DFT results

## InAl2Sb3 (space group P3m1), at 4.5 GPa
LDA results
lowest ω_opt(Γ) (< 0 if imaginary): 30.23 cm⁻¹

## CdIn2SnO6 (space group P-6m2, No. 187)
rev-vdW-DF2 results
electronic DOS in a window of about ±0.2 eV centered on the Fermi energy: 0.094 states/eV per atom

## Li2SrTaNbO7 (space group Cmcm)
GGA-PBEsol results
computed bandgap energy: 1.81 eV

## KLaSiS4 (space group P2_1/m, No. 11), biaxially strained by +2.4% in the (001) plane
GGA-PBEsol results
cell volume per atom: 25.9 Å^3/atom